{"compound": "Ba2AgB2S6", "space_group": "C2/m", "method": "r²SCAN", "density of states within about 0.4 eV of the Fermi level [states/eV per atom]": 0.134}
{"compound": "orthorhombic Hf2Nb3MoN6", "space_group": "Amm2", "system": "-3% biaxial strain in the (001) plane", "method": "r2SCAN+SOC", "density of states within about 0.4 eV of the Fermi level [states/eV per atom]": 0.334}
{"compound": "WVO4", "space_group": "I41md", "system": "+3% uniaxial strain along [100], other dimensions held", "method": "TASK", "density of states within about 0.4 eV of the Fermi level [states/eV per atom]": 0.364}
{"compound": "orthorhombic Co5GaC2", "space_group": "Immm", "system": "+1% biaxial strain in the (001) plane", "method": "HSE", "density of states within about 0.4 eV of the Fermi level [states/eV per atom]": 0.250, "spin polarisation near the Fermi level [%]": -7.78, "largest spin moment on one atom [μB]": 1.982}
{"compound": "orthorhombic Pt5Zn3", "space_group": "Pbam", "method": "BEEF-vdW", "density of states within about 0.4 eV of the Fermi level [states/eV per atom]": 0.561}
{"compound": "PtRhNiAl3", "space_group": "I4/mmm", "method": "r2SCAN+SOC", "density of states within about 0.4 eV of the Fermi level [states/eV per atom]": 0.365}
{"compound": "rhombohedral SrCa2Cu9", "space_group": "R-3m", "system": "-1% biaxial strain in the (0001) plane", "method": "GGA-PBEsol", "density of states within about 0.4 eV of the Fermi level [states/eV per atom]": 0.449, "energy relative to the unstrained cell [meV/atom]": 1.558, "mean in-plane stress, positive in tension [GPa]": -1.209}
{"compound": "Sr2CoIn2O6", "space_group": "C2/m", "method": "PBEsol+SOC", "density of states within about 0.4 eV of the Fermi level [states/eV per atom]": 0.284, "largest spin moment on one atom [μB]": 2.554, "largest orbital moment on one atom, in size [μB]": 0.138}